Computed values

- GaCu2Hf2 (P4/mbm): DFT-PBEsol (remark: without LO-TO splitting) highest optical phonon frequency at Γ 250 cm⁻¹
- ordered Cd0.8Hg0.2Se0.2Te0.8 (Cm): Stillinger-Weber (force field) (remark: without LO-TO splitting) highest optical phonon frequency at Γ 233 cm⁻¹
- In2Al3P2As3 (Imm2): DFT-PBEsol (remark: without LO-TO splitting) highest optical phonon frequency at Γ 414 cm⁻¹
- PtNa2S2 (Immm): DFT-PBEsol (remark: without LO-TO splitting) highest optical phonon frequency at Γ 354 cm⁻¹